Calculated properties

acetylacetonate ligand loss from Al(C$_2$H$_5$)(acac)* on Al-terminated Ni$_2$Al$_3$(10-11), leaving Al(C$_2$H$_5$)* and acac* on the surface, acac: acetylacetonate / RPBE//rev-vdW-DF2 (remark: this method puts whole depositions too far uphill) / ΔE$_r$ (each adsorbed species calculated separately): 0.14 eV
Ge(100)-(2×1), with one H on each dimer atom, etch step F2(g) → F (on a further Ge and a further Ge) + F (on the site's neighbour Ge), with the surface's Ge-Ge parted (the first reaction of F2 near the Ge-Ge back bond of (*Ge)2(*GeH)GeF), 1.28 nm² cell / rev-vdW-DF2//r²SCAN+rVV10 (remark: not checked against measurements) / product energy minus the sum of the isolated reactant energies: -4.62 eV
*CHCHCHCHCCH → *CHCHCCHCCH + *H over Ir(100) / optB88-vdW//rev-vdW-DF2 (remark: not checked against measurements) / ΔE$_r$ (each adsorbed species calculated separately): -0.01 eV
the reaction Al(CH3)ClI* → Al(CH3)Cl* + I* on Al/Cu-terminated η2-CuAl(001) (axes b < c < a) / rev-vdW-DF2 (remark: this method puts whole depositions too far uphill) / ΔE$_r$ (each adsorbed species calculated separately): 0.05 eV
Si(100)-(2×1), with one Br on each dimer atom, etch step (*Si)2SiBr2 + Cl(g) → (*Si)SiBr2Cl + *Si• (Cl• breaking the Si-Si back bond; once the site has reacted with 1 Br2), 1.18 nm² cell / HSE06-D3(BJ)//r²SCAN+rVV10 (remark: not checked against measurements; includes the strain of a crowded layer; one ligand starts as a bridge to another atom; other bonds change too; without the halogen atom's spin-orbit coupling) / reaction energy with the separated reactants as the zero of energy: -2.14 eV
the reaction Ni(EtCp)* + H* → Ni* + EtCpH* on Al-terminated NiAl(100), EtCpH: 1-ethylcyclopentadiene / r²SCAN+rVV10//rev-vdW-DF2 (remark: this method puts whole depositions too far uphill) / ΔE$_r$ (each adsorbed species calculated separately): 0.59 eV
the reaction Ru(CH2C(CH)CH2)(CO)3* → Ru(CO)3* + CH2C(CH)CH2* on Ru(0001) precovered with 12.6 O per nm², 1.59 nm² cell / r²SCAN+rVV10//rev-vdW-DF2 (remark: this method puts whole depositions too far uphill) / ΔE$_r$ (each adsorbed species calculated separately): -0.99 eV
surface reaction CH$_3$CH(CH$_2$)N_ads → CH$_3$CH(CH)N_ads + H_ads on CoSi$_2$(110), Co/Si termination / rev-vdW-DF2 (remark: not checked against measurements) / ΔE$_r$ (each adsorbed species calculated separately): 0.05 eV
ligand dissociation (Al(N(CH$_3$)$_2$)3F* → Al(N(CH$_3$)$_2$)2F* + N(CH$_3$)$_2$*) on the Al/Ru termination of RuAl(110) / RPBE//rev-vdW-DF2 (remark: this method puts whole depositions too far uphill) / ΔE$_r$ (each adsorbed species calculated separately): -0.74 eV
NH* → H* + N* on NH-precovered Rh(211) (9.4 NH/nm²), lateral cell area: 1.07 nm² / RPBE//rev-vdW-DF2 (remark: not checked against measurements; the layer rearranges into a higher form than its reference, and a lower one may exist) / ΔE$_r$ (each adsorbed species calculated separately): 0.37 eV
amorphous Ga2O3, reaction Ga-O + H2 → Ga-H + H-O of one molecule with one Ga-O bond, lowest found in a search over such bonds / PBE0-D3(BJ) on r²SCAN+rVV10 geometries (remark: the same calculation in r2SCAN+rVV10 missed its lab check on reaction energies; a learned potential made the glass; the search is unsure in glasses with a metal; reducing the cations instead may be far more favourable; the attacked bond doesn't fully break) / Δ$_r$E relative to the infinitely separated molecule and glass, negative if exoergic: -0.69 eV
dissociation of SiBr$_2$* into SiBr* and Br* on the Si-terminated HfSi(210) surface (lattice parameters b < c < a) / RPBE//rev-vdW-DF2 (remark: not checked against measurements) / ΔE$_r$ (each adsorbed species calculated separately): -0.34 eV
reaction HfHCpCl* → HfCpCl* + H* on Hf/N-terminated HfN(100) / RPBE//rev-vdW-DF2 (remark: this method puts whole depositions too far uphill) / ΔE$_r$ (each adsorbed species calculated separately): 0.52 eV
α-cristobalite SiO$_2$(101) slab with 4.9 single Si–OH groups per square nanometer of surface, reaction Mg-O-H* + Sn(NMe2)4 → Mg-O-Sn(NMe2)3* + HNMe2 (next cycle's ligand exchange; following O-H* + MgCp2 → O-Mg(C5H5)* + CpH and then O-Mg(C5H5)* + H2O → O-Mg(OH)* + CpH; the grafted Mg is bonded to two O and one OH of the surface), lateral cell size 1.63 nm² / HSE06-D3(BJ)//r²SCAN+rVV10 (remark: not checked against measurements; the reference surface relaxed to a lower form; the starting fragment isn't quite the equation's) / final-state energy with the by-product desorbed, referenced to the isolated reactants: -1.48 eV / ΔE (separated reactants → adsorbed products, before desorption): -2.44 eV / E$_{des}$ of the gas-phase product: 0.96 eV
the reaction N2H4* → 2 NH2* on Mo(110) precovered with 1.1 C6H6 per nm², 1.75 nm² cell / optB88-vdW//rev-vdW-DF2 (remark: not checked against measurements) / ΔE$_r$ (each adsorbed species calculated separately): -2.79 eV
hydrogenated silicon-rich silicon nitride (SRN, a-SiN:H, H atomic fraction 13%) represented by Si$_{52}$N$_{56}$H$_{16}$, reaction Si-N + HCl → Si-Cl + H-N of one molecule with one Si-N bond, local geometry of one bond chosen for a low-lying saddle point: length 1.76 Å, target Si attached to 3 N and 1 Si, departing N attached to 3 Si at 106° and 117° relative to the bond / rev-vdW-DF2 on r²SCAN+rVV10 geometries (remark: the same calculation in r2SCAN+rVV10 missed its lab check on reaction energies; the glass is a bond-switching model; the attacked bond doesn't fully break) / Δ$_r$E relative to the infinitely separated molecule and glass, negative if exoergic: -0.29 eV
CH$_3$Br(ads) → CH$_3$(ads) + Br(ads) on tetragonal MoSi$_2$(110) (Mo/Si termination) / r²SCAN+rVV10//rev-vdW-DF2 (remark: not checked against measurements) / ΔE$_r$ (each adsorbed species calculated separately): -1.19 eV
decomposition of HBr* to Br* and H* on the (110) surface of Mo$_3$Si, Si-terminated and precovered with 7.4 Br per nm², lateral cell area: 1.35 nm² / optB88-vdW//rev-vdW-DF2 (remark: not checked against measurements) / ΔE$_r$ (each adsorbed species calculated separately): 0.03 eV
bare (100) facet of NiO, etch step *OH + *OH → *O + H2O(g) (H2O forming from OH and a neighbouring OH; once the site has reacted with 2 HF), A = 1.38 nm² per surface cell / RPBE//r²SCAN+rVV10 (remark: not checked against measurements; no Hubbard U; other bonds change too; the initial surface may have a lower form; the reference surface relaxed to a lower form) / ΔE of reaction to fully separated products, at the best site located: 0.45 eV
elementary step SiH$_3$Cl* → SiH$_2$Cl* + H* on RuSi(110) (CsCl structure, Ru/Si termination) precovered with 14.4 Si nm⁻², lateral cell area: 0.97 nm² / optB88-vdW//rev-vdW-DF2 (remark: not checked against measurements; the surface itself rearranges) / ΔE$_r$ (each adsorbed species calculated separately): -0.55 eV
the reaction NH* + O* → OH* + N* on Al-terminated D023-ZrAl3(110) / r²SCAN+rVV10//rev-vdW-DF2 (remark: not checked against measurements) / ΔE$_r$ (each adsorbed species calculated separately): 0.69 eV
amorphous SnO2, reaction Sn-O + CH3OH → Sn-OCH3 + H-O of one molecule with one Sn-O bond, at one 2.28 Å bond picked as typical, with the attacked Sn bonded to 6 O, and the leaving O to 3 Sn at angles of 100° and 136° to the bond / r²SCAN on r²SCAN+rVV10 geometries (remark: the same calculation in r2SCAN+rVV10 missed its lab check on reaction energies; a learned potential made the glass; other bonds change too; the search is unsure in glasses with a metal; the molecule falls apart with no barrier) / Δ$_r$E relative to the infinitely separated molecule and glass, negative if exoergic: 3.94 eV
non-crystalline La$_2$O$_3$, reaction La-O + H2O → La-OH + H-O of one molecule with one La-O bond, arithmetic mean across 2 typical bonds / r²SCAN+rVV10 (remark: this method missed its lab check on reaction energies; a learned potential made the glass; the search is unsure in glasses with a metal; many such bonds gave no path; at some sites the attacked bond doesn't fully break; at some sites the search may have missed a lower form) / Δ$_r$E relative to the infinitely separated molecule and glass, negative if exoergic: -1.14 eV
reaction Si3H8* → SiH3SiH2* + SiH3* on Ni/Si-terminated NiSi(111) precovered with 1.9 (EtCp) per nm², lateral cell area: 1.54 nm² / RPBE//rev-vdW-DF2 (remark: not checked against measurements) / ΔE$_r$ (each adsorbed species calculated separately): -1.74 eV